| compound | space group | system | functional | result |
|---|---|---|---|---|
| LaMn2Si2 | I4/mmm, tetragonal | (101)-oriented surface, 3.8 Å thick | GGA-PBE | net magnetic moment 1.23 μB/atom |
| NaNbCl6 | P2_1/c, monoclinic | - | PBE+D3(BJ) | mean spacing of the layers 9.441 Å |
| gamma-CuBr | F-43m | (110) surface, 7.9 Å film | GGA-PBEsol | mean distance to the nearest neighbour 2.387 Å; distance between the film's outermost nuclei 5.832 Å; shortest distance between two atoms 2.381 Å |
| KLaCl4 | R-3m, rhombohedral | - | GGA-PBE | lattice constant a 5.064 Å; lattice constant c 25.08 Å |
| BiAs | C2/m | - | GGA-PBEsol | lattice constant a 7.659 Å; lattice constant b 4.168 Å; lattice constant c 7.273 Å; density 8.659 g/cm³; mean distance to the nearest neighbour 2.702 Å; β of the conventional cell 110.3 ° |
| Mg4SnSiO8 | F-43m, cubic | - | HSE | computed widest gap near the Fermi level 5.030 eV; computed gap between filled and empty levels 5.030 eV |
| LiCa4B3N6 | Im-3m, cubic | - | GGA-PBEsol | static dielectric constant 14.3 |
| Na2GeS3 | Cmc2_1, orthorhombic | - | GGA-PBE | hole mass (harmonic mean over directions) 1.405 m_e |
| Zn5S3Se2 | R3m | (11-20) surface, 7.6 Å film | HSE | computed smallest direct gap 3.582 eV |
| Ag3TaSe4 | P-43m, cubic | - | GGA-PBE | mean electron effective mass 0.51 m_e |
| HfPtGe2 | Pmn2_1, orthorhombic | (010)-oriented surface, 11.5 Å thick | GGA-PBEsol | computed band gap 0.00 eV |
| Pb3ZrTi2O9 | Pmm2, orthorhombic | neutral vacant oxygen site (site 4 of 6), 30-atom cell, chemical potentials of the pure elements | GGA-PBE | formation energy 4.90 eV |